Calculated properties

Crystal	Symmetry	Case	Functional	Remark	Result	observed
AgCu2Al4	R-3m	Hg substituting for Al (next to 12 Al), 1 in 16	DFT (r2SCAN)	-	lattice constant a 2.803 Å; lattice constant c 46.41 Å; mean distance from the doped site to its 12 nearest neighbours 2.867 Å; change in volume per atom 1.646 %	-
Al3Au2Hf2RhZr	No. 38	Ti incorporated on the Zr sublattice, 1 of 4 replaced	DFT (r2SCAN)	-	lattice constant a 4.095 Å; lattice constant b 11.61 Å; lattice constant c 6.691 Å; mean distance from the doped site to its 11 nearest neighbours 2.980 Å; change in volume per atom -0.785 %	-
In2GaAlSb4	Pm	neutral Sb vacancy (site 5 of 8), 32-atom cell, from the pure elements	hybrid DFT (HSE06)	doubtful: it includes the strain energy of another functional's geometry	defect formation energy 2.4 eV	-
Ni2AuIn4	R-3m	(10-11) surface, 7.2 Å film	DFT-LDA	doubtful: it includes the strain energy of another functional's geometry	surface energy 1.1 J/m²	-
tungstic oxide (WO3)	No. 19	Nb incorporated on the W sublattice, 1 of 8 replaced	DFT (PBEsol)	-	substitution energy 0.3 eV	-
As2S6Sn3 (10-11) surface	No. 147	8.8 Å thick	DFT (r2SCAN)	-	surface energy 0.1 J/m²	-
Sr2AgO2Br	R-3m	Cd substituting for Ag, 1 in 4	mBEEF	-	net spin moment of the cell 0.999 μB; largest spin moment on one atom 0.153 μB	-
PH4I	P4/nmm	Mo substituting for P, 1 in 8	r²SCAN+D3(BJ)	-	substitution energy 4.0 eV	-
InBN2	I-42d	(110) surface, 7.9 Å film	DFT-LDA	-	calculated smallest direct gap 1.106 eV	-
Ag3Ca4Ge	No. 166	neutral Ge on the Ca site (8-fold site), 32 atoms per supercell, pure elements as reference	MACE-MPA-0 (machine-learned potential)	-	defect formation energy 1.3 eV	-
AsBiSc4Se2	No. 10	-	DFT (r2SCAN)	-	density of states within about 0.4 eV of the Fermi level 0.446 states/eV per atom	-
AlBAs2	P-4m2	C substituting for B, 1 in 8	r²SCAN+D3(BJ)-ATM	doubtful	net spin moment of the cell 0.333 μB; largest spin moment on one atom 0.045 μB	-
In2Sc3Se6 (010) surface	No. 12	17.3 Å thick	SevenNet-0 (machine-learned potential)	-	surface energy 0.6 J/m²	-
GaGeMn	No. 129	-	HSE12s	-	density of states within about 0.4 eV of the Fermi level 0.272 states/eV per atom; spin polarisation near the Fermi level -7.47 %; largest spin moment on one atom 4.054 μB	ordered moment 1.66 μB (Cu2Sb type, for Mn, M(I) site)
BrHSZr	-	neutral Zr vacancy in a sheet, 48 atoms per supercell	DFT-LDA	doubtful	electron affinity 5.1 eV	-
CsNa2S4Ta (100) surface	No. 121	14.4 Å thick	DFT (r2SCAN)	-	ionization potential 6.2 eV	-
Mg2N3Ta (010) surface	No. 12	4.6 Å thick	hybrid DFT (HSE06)	-	calculated smallest direct gap 0.428 eV	-
HfMoO16Zr6	No. 23	-	DFT (r2SCAN)	-	energy of formation -3.5 eV per atom	-
BiCaCu (110) surface	No. 216	9.3 Å thick	SOGGA	doubtful: it includes the strain energy of another functional's geometry	surface energy 0.9 J/m²	-
Cs2LiSb	No. 63	-	PET-OMat-S (machine-learned potential)	-	bulk modulus 11 GPa	-
C2Nb3Sn2Ti	No. 156	-	r²SCAN+SOC	-	density of states within about 0.4 eV of the Fermi level 0.506 states/eV per atom	-
AgBi4Pd3Sr2	No. 115	neutral Sr vacancy, 30 atoms per supercell, pure elements as reference	hybrid DFT (HSE06)	doubtful: it includes the strain energy of another functional's geometry	defect formation energy 3.5 eV	-
AgAl6	R-3m	Cd substituting for Ag, 1 in 4	hybrid DFT (HSE06)	-	density of states within about 0.4 eV of the Fermi level 0.306 states/eV per atom	-
GeNa2S3	No. 14	Te incorporated on the S sublattice (5-fold site), 1 of 12 replaced	HISS	-	calculated widest gap near the Fermi level 3.768 eV; calculated gap between filled and empty levels 3.768 eV	-